Within DFT (PBE), H6 K1 Rb2 Sc1 [Fm-3m] is found to have a lattice constant a of 9.167 Å, a density of 2.251 g/cm³, a mean distance to the nearest neighbour of 2.306 Å and a shortest distance between two atoms of 1.994 Å.
A Sb_Sn center (site 3 of 4) in Ge1 Si1 Sn2 [P3m1] (sublattice concentration 1/16) was studied in DFT (PBEsol), where its lattice constant a equals 4.264 Å, its lattice constant c equals 14.10 Å, its mean distance from the doped site to its 4 nearest neighbours equals 2.754 Å and its change in volume per atom equals 0.334 %.
A (001)-oriented film of In (approximately 13 Å thick) was studied in DFT (PBEsol), where its lattice constant a equals 5.144 Å, its lattice constant b equals 8.613 Å, its mean distance to the nearest neighbour equals 2.887 Å and its height between the outermost atoms equals 10.15 Å.
Ge4 Se1 Sn1 Te4 [Cm] was studied in rVV10, where its lattice constant a equals 7.408 Å, its lattice constant b equals 4.277 Å and its lattice constant c equals 18.68 Å.
BeCd3S2Se2 [P3m1] was studied in DFT (r2SCAN), where its lattice constant a equals 4.061 Å and its lattice constant c equals 13.56 Å.
Within DFT (PBEsol), B1 Sc3 Sn1 [Pm-3m] is found to have a lattice constant a of 4.605 Å, a density of 4.497 g/cm³, a mean distance to the nearest neighbour of 2.493 Å and a mean distance from Sn to its 12 nearest neighbours of 3.256 Å. Measurements on it find a = 4.571 Å (antiperovskite).
Within DFT (r2SCAN), Al4 In1 Sb5 [Cm] is found to have a lattice constant a of 7.661 Å, a lattice constant b of 4.424 Å and a lattice constant c of 18.24 Å.
Within DFT (PBE), As4 Ga1 In4 P1 [Cm] is found to have a lattice constant a of 7.394 Å, a lattice constant b of 4.305 Å, a lattice constant c of 17.68 Å, a density of 5.122 g/cm³, a mean distance to the nearest neighbour of 2.594 Å and a mean distance from Ga to its 4 nearest neighbours of 2.561 Å.
Within PBE+D3(BJ), an I_S center (next to 3 Mo) in Mo1 Nb1 S2 Se2 [P3m1] (1-in-8 doping, with -0.8% equibiaxial strain parallel to (0001)) is found to have a lattice constant a of 3.260 Å, a lattice constant c of 12.44 Å, a mean distance from the doped site to its 3 nearest neighbours of 2.729 Å and a change in volume per atom of 0.628 %.
Ir3Ge7-type Mo₃Sb₇ was studied in DFT (PBE), where its lattice constant a equals 9.659 Å. Measurements on it find a = 9.569 Å (Guinier X-ray powder diffraction).
Within DFT (PBEsol), TiSi3C4 [Pmm2] is found to have a lattice constant a of 3.126 Å, a lattice constant b of 6.320 Å and a lattice constant c of 4.463 Å.
Mg2 S1 Se3 Zn2 [P3m1] was studied in DFT (r2SCAN), where its lattice constant a equals 4.054 Å and its lattice constant c equals 13.26 Å.
Ge1 Si1 [P3m1] was studied in DFT (PBE), where its lattice constant a equals 3.966 Å and its lattice constant c equals 9.686 Å.
Within DFT (PBEsol), a Cl_Se center in Ca6 N1 Pb2 Se1 [Fm-3m] (sublattice concentration 1/4) is found to have a lattice constant a of 10.22 Å, a mean distance from the doped site to its 6 nearest neighbours of 2.756 Å and a change in volume per atom of -1.280 %.
Within DFT (PBE), a S_Cl center in matlockite-type BaFCl (sublattice concentration 1/8) is found to have a lattice constant a of 4.442 Å, a lattice constant c of 7.396 Å, a mean distance from the doped site to its 9 nearest neighbours of 3.325 Å and a change in volume per atom of 0.612 %.
Within r2SCAN+rVV10, a Cl_Se center (next to 3 Sc) in Ge2 Sb1 Sc1 Se5 [P3m1] (Cl doping level: 5%) is found to have a lattice constant a of 3.929 Å, a lattice constant c of 16.22 Å, a mean distance from the doped site to its 3 nearest neighbours of 2.662 Å and a change in volume per atom of 0.613 %.